With ωB97M-V//r²SCAN+rVV10, we obtain for the etch step (*O)2SiF(OH) + HF(g) + HF(g) → (*O)2SiF2 + HF(g) + H2O(g) (HF replacing OH, with a second HF as the proton's relay) on amorphous SiO2 with 4.1 OH per nm² (at a site where one Si atom starts bonded to F at 1.59, O at 1.59, O at 1.61, O at 1.63 Å, 1.45 nm² cell) (remark: not checked against measurements; one patch of a glass that a learned potential made; one site of one small amorphous model; the reference surface relaxed to a lower form; the surface is metastable, as it has a lower form) a co-adsorption energy of both molecules before reaction (negative if bound) of -1.00 eV, a reaction energy (from the separated reactants to the separated products) of -0.24 eV, a reaction energy (from the separated reactants to the adsorbed products, before desorption) of -1.18 eV and a desorption energy of both gaseous products of 0.94 eV.